{"compound": "α-cristobalite SiO2(101) with 4.9 single silanols per nm²", "system": "C atom (in C3H7O2Si; bonded to 3 H and Si; one of 2 alike) of the adsorbed product of the step O-SiMe2(NMe2)* + HCOOH → O-SiMe2(O2CH)* + HNMe2 (earlier: SiMe2(NMe2)2 binds at O-H and loses NMe2 as HNMe2), coverage 0.61 per nm²", "method": "r²SCAN+rVV10", "remark": "the product may have lower forms", "C–H bond length [Å]": 1.09, "C–Si bond length [Å]": 1.84, "height h above the top non-H atom of the adsorbate-free slab [Å]": 2.1}